First-principles data

According to DFT-r2SCAN, Ag₂HgGeSeS₃ (Cm) has a r²SCAN bandgap excluding SOC of 0.42 eV.
According to DFT-r2SCAN, NdMnGeH (P4/nmm) has a Ge 4p PDOS per atom integrated over occupied states of 3.4, an E_F-referenced center of mass of the occupied Ge 4p partial DOS of -2.77 eV, a H 1s PDOS per atom integrated over occupied states of 1.1 and an E_F-referenced center of mass of the occupied H 1s partial DOS of -4.91 eV.
At the r²SCAN+rVV10 level, La₄AsS₃ (I4/mmm) shows a DOS at the Fermi level of 0.49 per eV per atom.
According to r²SCAN+rVV10, C₁₆H₁₄FeN₆S₄ (P1̄) has a formation energy of -0.01 eV per atom.
At the r²SCAN+rVV10 level, C₁₁H₁₃N₅O₄ (P2₁) shows a mean C Bader volume of 7.2 Å^3, a mean H Bader volume of 5.1 Å^3, a mean O Bader volume of 14.8 Å^3 and a mean N Bader volume of 15.8 Å^3.
At the DFT-r2SCAN level, Na₂UNpN₄ (P2/m) shows an electron effective mass along b of 0.71 m_e.
According to r²SCAN+rVV10, TaTe₄I (P1̄) has a m_e* (4° from [100]) of 0.41 m_e, an electron effective mass at 24° from [011] of 1.7 m_e and an electron effective mass at 7° from [011̄] of 2.2 m_e.
At the r²SCAN+rVV10 level, C₂H₉N₄O₄PS (P1̄) shows a conduction-band effective mass of 5.10 m_e.
At the DFT-r2SCAN level, ordered Hf₀.₅Ti₀.₅Zn₂ (Pmmm) shows a stiffness coefficient c11 of 170 GPa, a stiffness coefficient c12 of 70.8 GPa, a stiffness coefficient c13 of 76.0 GPa, a stiffness coefficient c22 of 235 GPa, a stiffness coefficient c23 of 61.5 GPa and a stiffness coefficient c33 of 226 GPa.
At the DFT-r2SCAN level, Ba₃Ag₂Zn (P4/mmm) shows a Drude plasma energy ħΩ_p of 3.70 eV, a root mean square (RMS) electron velocity on the Fermi surface of 4.42 ×10⁵ m/s, a ρ·λ of 17.1 ×10⁻¹⁶ Ω m², a smallest principal plasma frequency of 3.56 eV, a largest principal value of ω_p of 3.77 eV and a product of resistivity and electron mean free path along the most favourable axis of 15.3 ×10⁻¹⁶ Ω m².
According to DFT-r2SCAN, Ag₂AlSbS₄ (P1) has a volume of 22.9 A^3/atom.
At the r²SCAN+U level, MgCr₃O₉ (Cc) shows an E_hull of 113 meV per atom and a D_calc of 2.71 g/cm3.